Computed values

Crystal	Case	Theory	Mean d_Cl-Mo to the surface prior to the kick [Å]	net atomic charge from Bader analysis of the Cl atom about to be kicked [e]	Average Bader charge on the bonded Mo neighbours prior to recoil [e]
molybdenum (100) (clean starting surface, added chlorine coverage 10.1 nm⁻²)	recoil ejection of Cl from the surface, topmost Cl, bonded to 2 Mo atoms of the slab, initial velocity along the outward normal, 0.79 nm² supercell, T = 0 K	r2SCAN	2.44	-0.50	0.45